{"compound": "HgMgTe2", "space_group": "R3m", "method": "r²SCAN", "heat of formation [eV per atom]": -0.62}
{"compound": "BaBS3", "space_group": "P1", "method": "r²SCAN", "heat of formation [eV per atom]": -1.28}
{"compound": "BeZnO2", "space_group": "I-42d", "method": "r²SCAN", "heat of formation [eV per atom]": -2.26}
{"compound": "GdSbTe3", "space_group": "R3m", "method": "r²SCAN", "heat of formation [eV per atom]": -0.86}